At the HSE06 level, the Sn_{Si}–F_{i} center in quartz (silica) (P3221) (in its lowest form at each charge) (remark: not checked against measurements) shows a lowest principal value of the elastic dipole tensor for q = -1, E_F = E_VBM (positive = expansive) of 2.6 eV, a middle eigenvalue of the elastic dipole tensor, charge state -1, E_F at the valence band maximum (positive for lattice expansion) of 6.3 eV and a largest principal value of the elastic dipole tensor in charge state -1 with the Fermi level at the VBM (positive for lattice expansion) of 14.1 eV.
According to DD-PBE0 on HSE06 geometries, the Al_{Si}–V_{O} center in zircon-type hafnium silicate (charge 0, spin 1/2, about Cs symmetry) has an integrated spin density summed over all Al sites of 0.41 electrons, an integrated spin density summed over all Hf sites of 0.27 electrons, an integrated spin density summed over all O sites of 0.31 electrons and an integrated spin density summed over all Si sites of 0.01 electrons.
At the r²SCAN level, a Zn atom (neighbours O at 1.93, 1.94 and 2.02 Å; H at 1.71 Å; nearest metal Zn at 2.73 Å; 1.71 Å from the defect) at an O vacancy holding one H (charge +1; as H on metal; the missing O was bonded to 4 Zn; nearest metals Zn at 1.9 Å, Zn at 2.0 Å, Zn at 2.1 Å, Zn at 2.1 Å and Zn at 3.5 Å) in amorphous indium-zinc oxide (1:5 In:Zn) (remark: not checked against measurements; a learned potential made the glass; without the cell's charged background, about 0.2 eV higher per unit of positive charge; with the core hole its sign may differ) shows an initial-state Zn 1s core-level binding energy shift relative to the Zn average in the defect-free film of 0.55 eV and an initial-state contribution to the Zn 1s binding energy shift, referenced to the same atom with no defect present of 0.89 eV.
At the PBEsol ΔSCF on r²SCAN+rVV10 geometries level, a W atom (in F5W; bonded to 5 F, and to N and O of the surface) of reacted WF6 (split into F5H2NW (with NH2 from the slab, on Hf and O) and F (on Hf)) on aminated monoclinic HfO2(001), with 3.8 bridging NH2 and 3.8 bridging OH per nm² (coverage 0.95 per nm²) (remark: its lab check passed, but had no case like this; the surface is metastable, as it has a lower form; its calibration, in a metal, may not carry over; other products may be lower; less sure, as electrons probably drifted into a level that the hole pulls down; functionals disagree widely; less sure for a transition metal in a compound) shows a W 4f7/2 core-level binding energy (CLBE, from the surface's pre-adsorption vacuum level, aligned to one measured peak) of 40.80 eV.
At the PBE0-D3(BJ)/SMD//B3LYP-D4 level, aqueous Zn-S scission with H3PO4 as the etching species (Zn(OH)(H2O)2-SH cluster for ZnS) (3 further explicit waters, etchant at 1 mol/L, a path on which the metal first binds the new group) (remark: this method missed its lab check; the change with temperature is unreliable; the metal has fewer neighbors than in many solids, so may react far more easily than its film; the metal may hold too few waters; ωB97M-V's barriers on metals are below measured ones) shows a base-10 logarithm of the per-bond Eyring rate in s⁻¹ at 80 °C and an etchant concentration of 1 mol L⁻¹ of 4.1 and a base-10 logarithm of the per-bond Eyring rate in s⁻¹ at 160 °C and an etchant concentration of 1 mol L⁻¹ of 6.0.
At the LDA on r²SCAN+rVV10 geometries level, a short-circuited Pt(111)/Hf0.5Zr0.5O2(001)/Pt(111) capacitor with a polar Pca2_1 film (8 cation planes thick, ordered alloy, fcc Pt strained to fit the film, abrupt single-domain model, polarization counted from cubic fluorite) (remark: not checked against measurements; the electrode is strained by up to 5.7%; an electrode reconstructed) shows an E_⊥ in the film (normal to the film plane, negative if opposing P) of 2.2 MV/cm.
At the optB88-vdW//rev-vdW-DF2 level, the bond-breaking step CH2NH* → CH2* + NH* on the Al/Cu-terminated (101) slab of θ-CuAl2 (remark: the same calculation in rev-vdW-DF2 missed its lab check) shows an E_TS − E_IS, with the adsorbed reactant as initial state of 1.35 eV and a saddle-point energy with respect to the gaseous reactant of -0.36 eV.
According to r²SCAN+rVV10//rev-vdW-DF2, solid Y(C12H19N2)3 (C12H19N2 has SMILES CC(C)N=C(C#CC1CC1)[N-]C(C)C) (molecular crystal, space group P-1, 2 formula units per primitive cell, hypothetical packing copied from the Ho analogue, an ordered model of a disordered crystal) (remark: the same calculation in rev-vdW-DF2 missed its lab check on differences between like compounds) has a ΔE_sub (static, no vibrations) of 208.3 kJ mol⁻¹ and an approximate solid-to-gas enthalpy change at 298 K (static energy change − 2RT) of 203.3 kJ mol⁻¹.
According to PBEsol on HSE06 geometries, the N_{O}–Zr_{Al} center in α-alumina (charge +1, spin 1/2, about C1 symmetry, nucleus: N with 3 Al at 1.91 to 2.05 Å and 1 Zr at 2.18 Å, part of the defect and with the most spin) has an a_iso(¹⁴N) of 17.8 MHz, a ¹⁴N anisotropic hyperfine constant b (A∥ = a + 2b) of 33.6 MHz, an e²Qq/h (¹⁴N) of 5.25 MHz and an atomic spin population (Voronoi partitioning) of 0.727 electrons.
At the RPBE on r²SCAN geometries level, vacancy-mediated migration of Sc in tantalum carbide (Fm-3m) (on Ta's site, paired with a vacancy of Ta, rich limits set by the pure elements or spontaneous vacancies, ignoring other compounds) (remark: the same calculation in r2SCAN missed its lab check; a saddle isn't fully relaxed; diffusion in real samples may be far faster) shows a Q with thermal equilibrium vacancies (Ta-rich limit) of 8.01 eV and a Q with thermal equilibrium vacancies (C-rich limit) of 7.59 eV.
According to PBEsol + non-self-consistent spin-orbit coupling on rescaled r²SCAN geometries, a substrate-free layer, 1.95 nm thick, parallel to the (100) plane of AlOs (Pm-3m) (13 atomic layers, both faces Al-terminated, 300 K, current along [011]) (remark: not checked against measurements) has a ballistic-limit G/W (chemical potential shift Δμ = -0.2 eV) of 26.0 G₀/nm, a ballistic-limit G/W (chemical potential shift Δμ = -0.1 eV) of 25.4 G₀/nm, a ballistic-limit G/W (chemical potential shift Δμ = +0.1 eV) of 22.1 G₀/nm and a ballistic-limit G/W (chemical potential shift Δμ = +0.2 eV) of 20.1 G₀/nm.
At the r²SCAN on r²SCAN+rVV10 geometries level, 2H-MoSe2 (P63/mmc) with Te on 6.25% of the Se sites (2.0×10²¹ cm⁻³) (bulk layered crystal, periodic array of neutral dopants, at the undoped r2SCAN+rVV10 lattice, no spin-orbit coupling) (remark: not checked against measurements) shows a conduction band velocity renormalization v/v_undoped at the nominal Fermi level for one electron per dopant (corrected for Brillouin-zone folding) of 1.01, a fraction of spectral weight remaining in the unfolded conduction band at the one-electron-per-dopant filling level of 97 %, a Te character of the CB (at E_F for 1 e⁻ per dopant) of 1.9 % and a pre-doping CB weight on the replaced atom at E_F for 1 e⁻ per dopant of 1.0 %.
At the r²SCAN ΔSCF level, an In atom (with a share of the trapped electrons; neighbours O at 2.12, 2.13, 2.27 and 2.38 Å; nearest metal Ga at 2.76 Å; 1.62 Å from the defect) at an O vacancy (charge 0; the missing O was bonded to 2 In and 1 Ga; nearest metals In at 1.6 Å, Ga at 1.7 Å, In at 2.2 Å, In at 3.1 Å and Zn at 3.5 Å) in amorphous InGaZnO_x (In/Ga/Zn molar ratio 3/1/1) (remark: not checked against measurements; a learned potential made the glass) shows an In 3d chemical shift in binding energy, referenced to the average of all In sites in the defect-free film of -0.17 eV.
At the HSE06 level, the S_{N}–V_{Al} center in aluminum nitride (charge +1, spin 3/2, about Cs symmetry, nucleus: N with 3 Al at 1.88 to 1.90 Å, with the most spin, mean of 3 alike) (remark: the ground state is unsure) shows an a_iso(¹⁴N) of 9.78 MHz, a ¹⁴N anisotropic hyperfine constant b (A∥ = a + 2b) of 12.4 MHz, an e²Qq/h (¹⁴N) of 5.40 MHz, an EFG asymmetry parameter η of 0.03, an atomic spin population (Voronoi partitioning) of 0.814 electrons and an atomic s spin population ρ_s (PAW sphere) of 0.021 electrons.
At the DD-RSH-CAM level, the Mo_{i} defect in Al7BN8 (Cm) (an ordered alloy) (remark: a lower state may be missing; the carriers may be the host's own; a charge may not be stable; a further charge may be stable; this method missed its lab check) shows a minimum stable charge state of -3 e.
According to r²SCAN+rVV10 on rescaled rev-vdW-DF2 geometries, H penetration into Mo(100) (the most weakly bound atom of an adsorbed layer of 10.1 H atoms/nm² (8 per cell), with the others left on the surface, from its most stable site on the surface to that up to 2.15 Å deep) (remark: not checked against measurements; the saddle leads to a state with another adatom moved) has an overall barrier height excluding zero-point energy of 0.89 eV.
According to rev-vdW-DF2, Pd-for-Si substitution at one site 5.4 Å below the Si-terminated C49-TiSi2(021) surface (axes a < c < b) (remark: this method missed its lab check on pure metals; the real surface would probably be partly covered by its own adatoms) has an E_sub (Pd replacing Si, solid Pd and Si as references) of 0.59 eV.
According to PBEsol, rutile TiO2 with 2 Sc for Ti and 1 O vacancy in 8 formula units (lowest arrangement found, (101) film clamped to the lattice of IrO2, space group P1, the ideal rutile cell's axes) (remark: not checked against measurements; the film keeps a shear from its dopants' order) has a unit-cell edge length a of 4.643 Å, a b lattice parameter of 4.476 Å and a c-axis length of 3.069 Å.
At the HSE06 level, P on Si's site next to P on Si's site in beta-Si3N4 (P63/m) (net spin 1 μB at charge +1 and 0 μB at charge 0, in a metastable form at charge 0) (remark: one charge is never the lowest (negative U); such values missed their lab check) shows an energy released on relaxing charge state +1 from the equilibrium geometry of charge state 0 to its own of 1.47 eV, a Huang–Rhys S of the final charge state +1 after a vertical transition at the geometry of charge state 0 of 32, an effective phonon energy at charge +1, +1/0 configuration coordinate of 41 meV, an energy released on relaxing charge state 0 from the equilibrium geometry of charge state +1 to its own of 1.44 eV, a Huang–Rhys S of the final charge state 0 after a vertical transition at the geometry of charge state +1 of 32 and an effective phonon energy at charge 0, +1/0 configuration coordinate of 40 meV.
According to r²SCAN, an O atom (bonded to 2 In and 1 Ga at 1.80 to 2.18 Å) in amorphous indium-gallium oxide (1:5 In:Ga) (defect-free, quenched sample 8) (remark: such values missed their lab check; a learned potential made the glass) has a NQCC C_Q for ¹⁷O of 3.80 MHz and an EFG asymmetry parameter η of 0.69.
At the HSE06 on r²SCAN geometries level, an O atom (bonded to 1 In, 1 Ga and 1 Zn; 3.31 Å from the defect) at an O vacancy with one H 2.1 Å away (charge -1; as H on metal; the missing O was bonded to 2 In, 1 Ga and 1 Zn; the metals nearest to the vacant site are In at 1.3 Å, In at 2.1 Å, Ga at 2.3 Å, Zn at 2.7 Å and Ga at 3.4 Å) in InGaZnO4 quenched into the amorphous state at 3 K ps⁻¹ (remark: such values missed their lab check; a learned potential made the glass; metals trap two of the electrons, and in HSE06 such forms are almost never as stable as charge +1) shows a NQCC C_Q for ¹⁷O of 4.42 MHz.
At the r²SCAN+rVV10 level, a wurtzite Al0.67Sc0.33N(0001) film sandwiched between two Pt(111) electrodes under short-circuit boundary conditions (8 cation planes thick, ordered alloy with zigzag chains of the rarer cation, fcc Pt strained to fit the film, abrupt single-domain model, with Mo in place of the metal of the electrode's first plane at its top interface, polarized toward the top interface, planes counted from the interface that the polarization points away from) (remark: not checked against measurements; an electrode reconstructed) shows an average cation Bader charge in cation layer 7 of 2.23 e and an average cation Bader charge in cation layer 8 of 2.01 e.
According to r²SCAN+rVV10, wurtzite AlN co-doped with Ca (16.7% of cation sites) and Si (16.7% of cation sites) ((0001) film at +2% biaxial strain, one quasi-random Al32Ca8Si8N48 cell, lowest unconstrained path found for polarization reversal in 48 formula units) has an average volume per cation in the transition-state structure of 22.78 Å³, a c/a at the transition state of 1.541 and a calculated E_gap (at the transition state) of 2.88 eV.
At the r²SCAN on PBEsol geometries level, Sn solute substituting for Ta at the 71° mixed dislocation with Burgers vector 1/2⟨111⟩ in tantalum (Im-3m) (Burgers vector 1/2⟨111⟩, line along ⟨111⟩, glide plane (110), one defect per 8.5 Å of line) (remark: this method missed its lab check) shows a defect–dislocation interaction energy, with attraction counted as positive of 0.06 eV.
At the r²SCAN with HSE06 band edges level, the Be_{Ti} defect in PZT 50/50 (R3m) (with the pure elements as reservoirs) (remark: not checked against measurements) shows an energy of defect formation with the Fermi level at the gap centre of 4.03 eV and a preferred defect charge q with the electron chemical potential at mid-gap of -2 e.
At the r²SCAN on HSE06 geometries level, Nb on Ga's site in zinc-blende GaP (F-43m) (charge +1, spin 1/2, about D2d symmetry, nucleus: P with 4 Ga at 2.35 to 2.36 Å, 4.55 Å from the atom with the most spin, mean of 4 alike) (remark: the isotropic part lacks core polarization) shows a ³¹P Fermi contact hyperfine constant of -1.57 MHz and a ³¹P anisotropic hyperfine coupling constant b (A∥ = a + 2b) of 1.18 MHz.
At the transition-state theory with Eckart tunneling on ωB97M-V//ωB97X-D3(BJ) level, the gas-phase reaction HfI4 + Si(OH)(CH3)(OSiH3)2 → Hf(OSi(CH3)(OSiH3)2)I3 + HI (second reactant: a molecular model of a silanol beside a methyl; surface modeled: a low-k organosilicate) (remark: not checked against measurements; another of the model's groups binds in the highest saddle, which may lie too low; overstated, as the saddle lies below the reactants) shows a log10 of the bimolecular rate constant in cm³/(molecule·s) at 100 °C (high-pressure limit) of -14.1, a log10 of the bimolecular rate constant in cm³/(molecule·s) at 200 °C (high-pressure limit) of -14.7, a log10 of the bimolecular rate constant in cm³/(molecule·s) at 300 °C (high-pressure limit) of -15.1 and a log10 of the bimolecular rate constant in cm³/(molecule·s) at 400 °C (high-pressure limit) of -15.3.
At the BEEF-vdW on rescaled rev-vdW-DF2 geometries level, N migration toward the interior of NiSi at its Ni/Si-terminated (010) facet (axes b < a < c, the most weakly bound atom of an adsorbed layer of 5.2 N atoms/nm² (3 per cell), with the others left on the surface, from its most stable site on the surface to that up to 2.15 Å deep) (remark: not checked against measurements) shows an overall barrier height excluding zero-point energy of 2.44 eV.
At the r²SCAN+rVV10 level, the reaction ZnEt2 → ZnEt* + Et* (dissociative adsorption) on bare monoclinic ZrO2(-111) (1.33 nm² cell) shows a length of the newly formed Zn–O bond in the product of 1.85 Å and a length of the newly formed C–Zr bond in the product of 2.30 Å.
According to PBEsol on r²SCAN geometries, the Os_{P} defect in molybdenum phosphide (P-6m2) (rich limits set by the pure elements or spontaneous vacancies, ignoring other compounds) (remark: not checked against measurements) has a dissolution energy of Os from bulk Os (Mo-rich) of 3.75 eV and a dissolution energy of Os from bulk Os (P-rich) of 5.28 eV.
According to ωB97X-D3(BJ), the reactant complex of the gas-phase ligand exchange PtH(MeCp)(CH3)2 + AlH3 → PtH2(MeCp)(CH3) + AlH2(CH3) (singlet) has a S − S(separated reactants) at 298 K and 1 bar of -163.3 J/(mol K), a length of the extra platinum-aluminum bond connecting the two reaction partners of 2.77 Å, a Mayer bond order for the additional inter-reactant Pt-Al bond of 0.32, a length of the extra hydrogen-aluminum bond connecting the two reaction partners of 2.03 Å, a Mayer bond order for the additional inter-reactant H-Al bond of 0.19 and a sum of Hirshfeld charges on the atoms of the first reactant of 0.35 e.
According to LC-ωPBE-D3(BJ)/SMD//B3LYP-D4, the aqueous cleavage of the Ge-Si bond of Ge(OH)F2-SiH3 (a cluster model of SiGe) by OH⁻ (3 further explicit waters, etchant at 1 mol/L, associative path) (remark: this method missed its lab check) has a reactant-complex free energy at 25 °C, referenced to the free reactants of -3.7 kJ mol⁻¹, an activation free energy ΔG‡ from the isolated reactants to TS1 at 25 °C (H transfer with formation of the Ge-O bond) of 16.7 kJ mol⁻¹, a free energy ΔG of the reaction intermediate referenced to infinitely separated reactants (adduct, 25 °C) of -48.6 kJ mol⁻¹, a ΔG‡ of the second TS (Ge–Si scission with H transfer, 25 °C) measured from the separated reactants of 110.4 kJ mol⁻¹ and a free energy of the product complex with respect to the isolated reactants at 25 °C of -77.1 kJ mol⁻¹.